Calculated properties

[MACE-MPA-0 (machine-learned potential)] As2 Ge1 O1 Si1 [#9]: energy of formation = -0.58 eV/atom
[PBEsol] Ag2 Au1 Cu4 Sn1 [#156], SL with (m, n) = (2, 2): energy of formation = 0.17 eV/atom